First-principles data

Experiment gives bulk Ni3Al (Cu3Au type, Pm-3m) a band gap of 0 eV (a metal, no gap). At the DFT-r2SCAN level, the (0001) surface plane of D019 trinickel aluminide (8.1 Å thin film) shows a computed electronic band gap of 0.00 eV.
At the HSE12s level, the (0 1 0) surface plane of orthorhombic La3Mn2N5 (Immm, No. 71) (5.6 Å thin film) (remark: not the ground state) shows a computed electronic band gap of 0.00 eV.